We ran DFT-r2SCAN on Co-B-Ta metallic glass (23 at.% B and 5 at.% Ta, balance Co) (remark: a learned potential made the glass) and found that its mass density ρ_m is 9.073 g cm⁻³, its CN_avg is 12.105, its average bond length d_avg is 2.409 Å and its energy of formation ΔE_f is -0.009 eV atom⁻¹.

When a-HfAlON (24.6 at.% Hf, 16.4 at.% Al, 29.5 at.% O and 29.5 at.% N) is calculated with r²SCAN+rVV10 (remark: a learned potential made the glass), the dens. is 7.85 g cm⁻³.

When amorphous aluminum titanium lanthanum oxide (Ti/(Al+Ti+La) = 0.29, La/(Al+Ti+La) = 0.1) is calculated with r²SCAN+rVV10 (remark: a learned potential made the glass), the mass density ρ_m is 3.899 g cm⁻³, the elastic modulus is 133.335 GPa, the ⟨CN_cation⟩ is 5.237, the average bond length d_avg is 1.958 Å and the energy of formation ΔE_f is -3.317 eV atom⁻¹.

We ran a learned potential on amorphous As23Ge14Te51Se12 and found that its ρ_mass is 5.082 g cm⁻³, its number density (ρ_N) is 30.014 atoms/nm³ and its ⟨CN⟩ is 2.595.

We ran DFT-r2SCAN on Fe-B-Co metallic glass (16 at.% B and 8 at.% Co, balance Fe) (remark: a learned potential made the glass) and found that its dens. is 7.50 g cm⁻³.

We ran r²SCAN+rVV10 on amorphous indium germanium oxide (In₀.₈₅Ge₀.₁₅O₁.₅₇₅) (remark: a learned potential made the glass) and found that its mass density ρ_m is 6.533 g cm⁻³, its elastic modulus is 106.231 GPa, its ⟨CN_cation⟩ is 5.500, its average bond length d_avg is 2.116 Å and its energy of formation ΔE_f is -1.785 eV atom⁻¹.

We ran DFT-r2SCAN on Ni-P-Zr metallic glass (11 at.% P and 7 at.% Zr, balance Ni) (remark: a learned potential made the glass) and found that its mass density ρ_m is 8.424 g cm⁻³, its CN_avg is 11.953, its average bond length d_avg is 2.514 Å and its energy of formation ΔE_f is -0.212 eV atom⁻¹.

We ran r²SCAN+rVV10 on amorphous Ge36S50Te14 (remark: a learned potential made the glass) and found that its dens. is 3.52 g cm⁻³.